Computed values

compound  case  method  remark  result
otherwise Cl-covered Si(001)-2×1  reaction AlCl3(g) → AlCl2* + Cl* (dissociative adsorption) at the two atoms of one dimer (bare Si and bare Si), 2.36 nm² cell  RPBE//r2SCAN+rVV10  r2SCAN+rVV10 missed its lab check on barriers  activation energy Ea measured from the adsorbed state 0.05 eV; ΔE‡ relative to separated reactants -0.77 eV; Ea,rev 0.11 eV
Ti_6 cluster on the clean α-Al2O3(0001) surface  prior to any reaction with the substrate  PBEsol  the same calculation in r2SCAN+rVV10 missed its lab check; the flat form isn't level  energy of the heaped or upright form less the flat-lying form -0.23 eV
cleavage of the Ge–O bond by HF in water for the GeCl3-OGeH3 cluster model of GeO2  with 3 extra explicit water molecules and 1 M etchant, via an associative route  LC-ωPBE-D3(BJ)/SMD//B3LYP-D4  this method missed its lab check  free energy of activation ΔG_act (25 °C, max. rise from reactants or any prior minimum) 47.9 kJ mol⁻¹; log10 of the Eyring rate constant per bond (s⁻¹) at 25 °C and 1 M etchant 4.4
polar o-ZrO2 co-doped with cation-site Y (12.5%) and anion-site F (6.25%)  zero pressure, one Zr28Y4O60F4 SQS  LDA  -  mean static k value at fixed strain 23.4; εaa(0) at fixed strain, a being the long axis 20.4; static dielectric constant along b at fixed strain 24.6; static relative permittivity εr along the polar c-axis at constant strain 25.1
symmetric tilt grain boundary (3 3 10)[1-10] of C11b-type WSi2  -  r2SCAN  -  nearest-neighbour Si–Si spacing (minimum) 2.29 Å; closest Si-W approach 2.43 Å; nearest-neighbour W–W spacing (minimum) 2.94 Å
gas-phase abstraction Ir(acac)(CO)2 + OH → Ir(CH3C(O)CHC(CH2)O)(CO)2 + H2O  acac: acetylacetonate  ωB97M-V//ωB97X-D3(BJ)  this method missed its lab check on activation energies  enthalpic barrier at 298 K from infinitely separated reactants along the doublet reaction path 0.3 kJ mol⁻¹
an antiparallel bilayer of ZrSe2 sliding from AbC AcB to AbC BaC stacking  under a vertical pressure of 1 GPa, sites lettered from the bottom, anions in capitals  optB86b-vdW  the same calculation in r2SCAN+rVV10 missed its lab check; sensitive to the choice of valence shells  shear soliton width (Frenkel-Kontorova model) 3.61 nm
4H-carborundum  Os at the Si position (Os_{Si}), charge-state-specific ground-state geometry  r2SCAN  not checked against measurements  lowest principal elastic dipole moment at charge 0 (positive sign: defect expands the lattice) 8.6 eV; intermediate principal elastic dipole component, charge 0 (sign convention: positive = expansive) 8.6 eV; elastic dipole tensor, max. principal value (q = 0, > 0 for expansion) 9.0 eV
dried a-SiO2 with strained, exposed Si atoms and 1.4 free OH groups per nm²  C atom (in C2H5S; bonded to 2 H, C and S) of reacted EtSH (split into C2H5S (on Si) and H (on O)), coverage 0.69 × 10¹⁴ cm⁻²  HSE06 ΔSCF on r2SCAN+rVV10 geometries  not checked against measurements; one small patch, and a learned potential made the glass; the surface is metastable, as it has a lower form; other products may be lower  core-level C 1s binding-energy shift (relative to C bonded to 2 H, C and S in gaseous EtSH) -0.67 eV
amorphous In-Zn oxide (In:Zn = 1:1)  Zn atom (bonded to 4 O; to 5 O without the defect; 3.59 Å from the defect) at interstitial H (charge -1; as a hydroxyl; nearest metals Zn at 2.4 Å, Zn at 2.4 Å, Zn at 2.5 Å, In at 2.7 Å and In at 3.0 Å)  LAK on r2SCAN geometries  such values missed their lab check; a learned potential made the glass; it may ionize in a larger cell; metals trap two of the electrons, and in HSE06 such forms are almost never as stable as charge +1; the sign means little, as η is near 1  ⁶⁷Zn quadrupole coupling C_Q (eQV_zz/h) -20.7 MHz
splitting of the Si–N linkage of Si(OSiH3)3-NHSiH3 (a molecular model of silicon oxynitride) by a molecule of H3PO4 in aqueous media  with 3 extra explicit water molecules and 1 M etchant, via an associative route  r2SCAN-D4/SMD//B3LYP-D4  this method missed its lab check  G(reactant complex) − G(separated reactants) at 25 °C 24.3 kJ mol⁻¹; ΔG‡(TS1) vs. separated reactants (Si–O formation, 25 °C) 57.1 kJ mol⁻¹; G(adduct intermediate) − G(separated reactants) at 25 °C 15.9 kJ mol⁻¹; Gibbs free energy of TS2 (Si–N bond cleavage) relative to the separated reactants at 25 °C 20.8 kJ mol⁻¹; ΔG of the product complex vs. separated reactants (25 °C) -21.4 kJ mol⁻¹
CN adsorbed on the N-terminated (10-11) surface of ε-TaN  -  rev-vdW-DF2  this method missed its lab check  E_f [CH4(g)/NH3(g)/H2(g) reference] 0.84 eV
H2 adsorbed on the Rh(111) surface with 1.3 preadsorbed Cp ligands per nm²  slab cell with a surface area of 1.57 nm²  RPBE//rev-vdW-DF2  the same calculation in rev-vdW-DF2 missed its lab check on clean surfaces; it may split as it lands; the clean surface's cell may differ in width  ΔE_ads relative to the clean surface (positive = weaker adsorption) 0.09 eV
amorphous multicomponent oxide with In, Ga and Zn cations in a mole ratio of 4:2:3  O atom (bonded to 2 In and 2 Ga; 3.34 Å from the defect) at interstitial H (charge +1; as a hydroxyl; nearest metals Zn at 2.3 Å, Zn at 2.4 Å, In at 2.7 Å, In at 2.8 Å and Ga at 2.9 Å)  r2SCAN  not checked against measurements; a learned potential made the glass; the structure isn't a minimum in HSE06; includes a lasting rearrangement of the glass; without the cell's charged background, about 0.2 eV higher per unit of positive charge; with the core hole its sign may differ  initial-state ΔBE(O 1s) vs. the O mean in the defect-free film 0.69 eV; initial-state oxygen 1s core-electron binding energy minus that of the same atom without the defect 0.13 eV
In-Ga-O in the amorphous phase (In:Ga at. ratio 1:2)  In atom (bonded to 6 O; 2.52 Å from the defect) at an O vacancy (charge +2; the missing O was bonded to 4 In; nearest metals In at 2.0 Å, In at 2.2 Å, In at 2.5 Å, Ga at 3.2 Å and In at 3.5 Å)  r2SCAN  not checked against measurements; a learned potential made the glass; includes a lasting rearrangement of the glass; without the cell's charged background, about 0.2 eV higher per unit of positive charge; with the core hole its sign may differ  initial-state ΔBE(In 1s) vs. the In mean in the defect-free film 0.83 eV; initial-state indium 1s core-electron binding energy minus that of the same atom without the defect 0.47 eV
zinc blende indium monophosphide  As at the P position (As_{P}), charge state q = 0  r2SCAN  -  distance of the arsenic atom from its nominal lattice position 0.00 Å